Computed values

Formula; Symmetry; Theory; Remark; Formation enthalpy [eV/atom]
FePtNiCu; I-4m2, tetragonal; WC; doubtful: it includes the strain energy of another functional's geometry; -0.1